Computed values

A Ga atom (bonded to 4 O; 2.78 Å from the defect) at an O vacancy (charge +2; the missing O was bonded to 1 In, 1 Ga and 1 Zn; nearest metals In at 2.3 Å, Zn at 2.4 Å, Ga at 2.8 Å, In at 3.1 Å and Ga at 3.4 Å) in InGaZnO₄ in a low-density amorphous state at 5.24 g/cm³ was studied in r2SCAN meta-GGA (remark: not checked against measurements; a learned potential made the glass; without the cell's charged background, about 0.2 eV higher per unit of positive charge; with the core hole its sign may differ), where its ΔEB(Ga 1s, initial state) with respect to the pristine-film Ga average equals 1.02 eV and its initial-state ΔBE(Ga 1s) vs. the same atom without the defect equals 1.04 eV.
A Ga atom (bonded to 5 O; 2.89 Å from the defect) at an O vacancy holding two H (charge +2; as one H on metal and a hydroxyl; the missing O was bonded to 3 Ga; nearest metals Ga at 1.8 Å, Ga at 1.8 Å, Ga at 2.6 Å, Ga at 3.1 Å and Ga at 3.5 Å) in amorphous-phase Ga₂O₃ was studied in r2SCAN meta-GGA (remark: not checked against measurements; a learned potential made the glass; without the cell's charged background, about 0.2 eV higher per unit of positive charge; with the core hole its sign may differ), where its ΔEB(Ga 1s, initial state) with respect to the pristine-film Ga average equals -0.12 eV and its initial-state ΔBE(Ga 1s) vs. the same atom without the defect equals 0.12 eV.
A Ga atom (bonded to 4 O; 3.98 Å from the defect) at interstitial H (charge -1; as H on metal; nearest metals Ga at 1.5 Å, Zn at 2.5 Å, In at 2.5 Å, Ga at 3.0 Å and Zn at 3.4 Å) in In-Ga-Zn oxide (amorphous, 1:3:2 metal atomic ratio) was studied in r2SCAN meta-GGA (remark: not checked against measurements; a learned potential made the glass; usually not the lowest form at this charge; without the cell's charged background, about 0.2 eV higher per unit of positive charge; with the core hole its sign may differ), where its ΔEB(Ga 1s, initial state) with respect to the pristine-film Ga average equals 0.00 eV and its initial-state ΔBE(Ga 1s) vs. the same atom without the defect equals 0.00 eV.
A Ga atom (bonded to 4 O; 3.76 Å from the defect) at an O vacancy (charge 0; the missing O was bonded to 1 In, 1 Ga and 2 Zn; nearest metals Zn at 1.8 Å, Ga at 2.1 Å, In at 2.5 Å, Zn at 2.6 Å and Zn at 2.9 Å) in In-Ga-Zn oxide (amorphous, 1:1:2 metal atomic ratio) was studied in r2SCAN meta-GGA (remark: not checked against measurements; a learned potential made the glass; with the core hole its sign may differ), where its ΔEB(Ga 1s, initial state) with respect to the pristine-film Ga average equals -0.01 eV and its initial-state ΔBE(Ga 1s) vs. the same atom without the defect equals 0.07 eV.